Computed values

RbCeOSe (Pmm2) was studied in PBE+D3(BJ), where its magnetic moment equals 0.25 Bohr magnetons per atom.
MgZnO2 (P3m1) (-1.6% axial strain in the [0001] direction) was studied in PET-OMat-S (machine-learned potential), where its V/N equals 12.2 Å³/atom.